First-principles data

Task: estimate the QSGW with the vertex result for K3B6O10Cl (#160) (r2SCAN-optimized structure).
Answer: calculated smallest valence-to-conduction band separation at the same k-point 9.87 eV

Task: estimate the BLYP result for Na2Ti3O7 (#11).
Answer: maximum phonon frequency at Γ with the non-analytical term correction 894 cm⁻¹

Task: estimate the AM05 result for defect chalcopyrite ZnGa2S4 (#82).
Answer: lattice parameter a 5.296 Å and lattice constant c 10.382 Å
Measurements on it find a = 5.274, c = 10.44 Å (thiogallate).

Task: estimate the r2SCAN meta-GGA result for CdCl2-type CoCl2.
Answer: lattice parameter a 3.549 Å and lattice constant c 17.994 Å
As measured, it has a = 3.544 Å (CdCl2 type).